DFT results

[r2SCAN] Σ33 (225)[1-10] symmetric tilt grain boundary in bcc Ta (remark: may depend on the cell's size): minimum Ta–Ta separation = 2.53 Å